Calculated properties

Compound	Symmetry	Functional	Shortest distance from Ni to its first shell of neighbours [Å]	Longest distance from Ni to its first shell of neighbours [Å]
Ta₄NiIr₇	C2/m	r²SCAN	2.694	2.744